Relaxed structures from a DFT study of Ru(C6H6)(chd) adsorbed on Al-terminated RuAl(100) precovered with 4.3 C2H5 per nm²

They can include metastable forms and reference structures, such as a clean host or a free molecule. Learned potentials proposed many of the starting structures, and made any amorphous part.

A slab (Al72C26H49Ru55), relaxed in rev-vdW-DF2 with the first 72 atoms held:
202
Lattice="12.6974 0 0 0 12.6974 0 0 0 30" pbc="T T F"
Al 0 0 6
Al 4.233 0 6
Al 8.465 0 6
Al 2.116 2.116 6
Al 6.349 2.116 6
Al 10.581 2.116 6
Al 0 4.233 6
Al 4.233 4.233 6
Al 8.465 4.233 6
Al 2.116 6.349 6
Al 6.349 6.349 6
Al 10.581 6.349 6
Al 0 8.465 6
Al 4.233 8.465 6
Al 8.465 8.465 6
Al 2.116 10.581 6
Al 6.349 10.581 6
Al 10.581 10.581 6
Ru 2.116 0 7.496
Ru 6.349 0 7.496
Ru 10.581 0 7.496
Ru 0 2.116 7.496
Ru 4.233 2.116 7.496
Ru 8.465 2.116 7.496
Ru 2.116 4.233 7.496
Ru 6.349 4.233 7.496
Ru 10.581 4.233 7.496
Ru 0 6.349 7.496
Ru 4.233 6.349 7.496
Ru 8.465 6.349 7.496
Ru 2.116 8.465 7.496
Ru 6.349 8.465 7.496
Ru 10.581 8.465 7.496
Ru 0 10.581 7.496
Ru 4.233 10.581 7.496
Ru 8.465 10.581 7.496
Al 0 0 8.993
Al 4.233 0 8.993
Al 8.465 0 8.993
Al 2.116 2.116 8.993
Al 6.349 2.116 8.993
Al 10.581 2.116 8.993
Al 0 4.233 8.993
Al 4.233 4.233 8.993
Al 8.465 4.233 8.993
Al 2.116 6.349 8.993
Al 6.349 6.349 8.993
Al 10.581 6.349 8.993
Al 0 8.465 8.993
Al 4.233 8.465 8.993
Al 8.465 8.465 8.993
Al 2.116 10.581 8.993
Al 6.349 10.581 8.993
Al 10.581 10.581 8.993
Ru 2.116 0 10.489
Ru 6.349 0 10.489
Ru 10.581 0 10.489
Ru 0 2.116 10.489
Ru 4.233 2.116 10.489
Ru 8.465 2.116 10.489
Ru 2.116 4.233 10.489
Ru 6.349 4.233 10.489
Ru 10.581 4.233 10.489
Ru 0 6.349 10.489
Ru 4.233 6.349 10.489
Ru 8.465 6.349 10.489
Ru 2.116 8.465 10.489
Ru 6.349 8.465 10.489
Ru 10.581 8.465 10.489
Ru 0 10.581 10.489
Ru 4.233 10.581 10.489
Ru 8.465 10.581 10.489
Al 8.466 0.002 11.955
Al 2.125 2.118 11.981
Al 6.345 2.126 11.982
Al 10.576 2.111 11.966
Al 0 4.237 11.95
Al 4.236 4.234 11.958
Al 8.462 4.233 11.959
Al 6.35 6.34 11.989
Al 2.116 6.358 12.002
Al 10.58 6.353 11.987
Al 0.008 8.463 11.963
Al 4.225 8.463 11.958
Al 8.466 8.462 11.955
Al 2.109 10.578 11.991
Al 6.348 10.583 11.964
Al 10.588 10.574 11.982
Al 4.233 12.696 11.953
Al 12.695 12.694 11.954
Ru 2.119 0.011 13.505
Ru 6.349 0.029 13.51
Ru 0.026 2.114 13.495
Ru 4.232 2.113 13.51
Ru 8.437 2.113 13.524
Ru 2.114 4.23 13.498
Ru 6.353 4.235 13.52
Ru 10.58 4.256 13.499
Ru 0 6.348 13.517
Ru 8.464 6.346 13.525
Ru 4.233 6.354 13.514
Ru 6.347 8.439 13.5
Ru 2.121 8.47 13.544
Ru 10.581 8.454 13.507
Ru 0.002 10.581 13.512
Ru 4.2 10.58 13.51
Ru 8.493 10.584 13.511
Ru 10.575 12.666 13.525
Al 0.004 0.001 14.746
Al 10.585 2.119 14.73
Al 0.001 4.23 14.747
Al 4.228 4.235 14.736
Al 6.346 10.58 14.72
Al 4.231 0 14.756
Al 8.468 4.233 14.767
Al 0.002 8.463 14.757
Al 4.234 8.466 14.776
Al 8.463 8.463 14.752
Al 8.459 12.694 14.778
Al 2.138 2.126 15.045
Al 2.12 6.328 15.049
Al 10.584 6.359 15.049
Al 10.611 10.538 15.04
Al 6.32 2.143 15.052
Al 6.347 6.335 15.05
Al 2.084 10.611 15.056
C 10.635 10.359 17.047
C 6.394 2.076 17.07
C 2.094 2.245 17.061
C 2.059 6.168 17.061
C 10.49 6.249 17.066
C 6.231 6.44 17.069
H 4.562 7.873 17.134
C 2.049 10.978 17.05
H 8.02 0.607 17.179
H 8.877 4.748 17.156
H 1.388 11.86 17.181
H 3.936 12.102 17.196
H 0.232 3.4 17.268
H 1.376 5.33 17.296
H 8.811 9.167 17.32
H 11.341 9.544 17.299
H 6.957 2.964 17.421
H 2.781 3.061 17.358
H 5.69 5.541 17.424
H 3.05 5.835 17.425
H 9.922 7.127 17.429
H 0.671 7.827 17.441
H 6.158 8.6 17.435
H 6.408 12.611 17.444
H 2.528 1.324 17.492
H 0.02 1.657 17.478
H 5.371 2.195 17.475
H 10.502 4.089 17.452
H 7.245 6.362 17.5
H 11.506 6.365 17.485
H 11.094 11.272 17.469
C 7.025 0.808 17.643
C 9.865 4.973 17.626
C 5.553 7.695 17.616
H 1.541 10.16 17.587
H 8.567 10.902 17.552
C 0.719 2.49 17.681
C 9.29 10.086 17.722
H 4.075 10.402 17.668
C 3.397 11.272 17.709
C 1.62 7.41 17.835
H 2.366 8.215 17.76
H 9.975 0.232 18.277
H 7.212 0.844 18.73
H 9.663 5.023 18.71
H 5.34 7.653 18.699
H 0.744 2.629 18.776
H 9.371 9.94 18.812
H 3.314 11.584 18.765
H 1.451 7.217 18.909
C 10.428 0.734 19.131
H 9.051 2.431 19.093
H 11.878 11.853 19.514
C 9.913 1.985 19.592
C 11.507 0.134 19.828
H 7.168 11.474 20.095
C 10.494 2.643 20.705
H 8.679 9.896 20.861
C 12.069 0.766 20.971
H 7.072 1.067 21.104
H 10.085 3.593 21.052
C 7.303 11.562 21.186
Ru 9.866 0.551 21.274
C 11.543 2.009 21.425
H 0.169 0.273 21.528
C 7.722 0.286 21.518
H 6.315 11.343 21.636
C 8.366 10.567 21.677
C 9.577 11.314 22.215
H 11.959 2.483 22.316
H 10.473 10.699 22.361
H 7.954 9.913 22.47
C 8.343 0.594 22.777
C 9.376 12.38 23.159
H 8.14 1.504 23.347
H 10 12.551 24.039
